First-principles data

CaGaGeH (P3m1) was studied in derived from r²SCAN, and from the RPA on the lowest face (on RPBE's orbitals, with r²SCAN's relaxation), where its Griffith toughness by the RPA equals 0.391 MPa √m.

Within derived from r²SCAN, and from the RPA on the lowest face (on RPBE's orbitals, with r²SCAN's relaxation), HfZn2O4 (C2/m) is found to have a Griffith toughness by the RPA of 0.38 MPa √m.

Na4OBr2 (I4/mmm) was studied in derived from r²SCAN+rVV10, and from the RPA on the lowest face (on RPBE's orbitals, with r²SCAN+rVV10's relaxation), where its Griffith toughness by the RPA equals 0.132 MPa √m.

α-AlNaO2 was studied in derived from r²SCAN, and from the RPA on the lowest face (on RPBE's orbitals, with r²SCAN's relaxation), where its Griffith toughness by the RPA equals 0.665 MPa √m.